{"formula": "TiSiO4", "sg": "F-43m", "xc": "GGA-PBEsol", "calculated min. direct gap [eV]": 4.404}